{"compound": "K2Li4BiAs", "space_group": "Pmm2, orthorhombic", "method": "r²SCAN", "volume [Å³/atom]": 26}
{"compound": "Li2YO6I", "space_group": "R-3, rhombohedral", "system": "at a pressure of 8 GPa", "method": "mBEEF", "volume [Å³/atom]": 11}
{"compound": "Rb2AuF", "space_group": "R-3m, rhombohedral", "method": "LDA", "volume [Å³/atom]": 27}
{"compound": "Rb4SSe", "space_group": "P4/mmm", "method": "PET-OMat-S (machine-learned potential)", "volume [Å³/atom]": 42}
{"compound": "PbCaO2", "space_group": "Pnma", "system": "at 8 GPa", "method": "vdW-DF", "volume [Å³/atom]": 16}
{"compound": "BaCa2Ag", "space_group": "P4/mmm, tetragonal", "method": "PBEsol", "volume [Å³/atom]": 35}
{"compound": "ordered In0.5Al0.5S", "space_group": "P-1, triclinic", "method": "r²SCAN", "volume [Å³/atom]": 25}
{"compound": "ZrIrRhNi", "space_group": "Pmmm", "method": "LDA", "volume [Å³/atom]": 14}
{"compound": "WRu3Al2", "space_group": "P4/mmm, tetragonal", "system": "(100) biaxial strain, ε = +2%", "method": "PET-OMat-S (machine-learned potential)", "volume [Å³/atom]": 14}
{"compound": "ordered In0.5Ga0.5N", "space_group": "R-3m, rhombohedral", "system": "(10-10) biaxial strain, ε = +1.6%", "method": "GFN1-xTB (tight binding)", "volume [Å³/atom]": 13}
{"compound": "SrLuO4", "space_group": "Cm, monoclinic", "method": "WC", "volume [Å³/atom]": 14}
{"compound": "CsTlTiF6", "space_group": "P312, trigonal", "method": "PET-MAD-S 1.6 (machine-learned potential)", "volume [Å³/atom]": 22}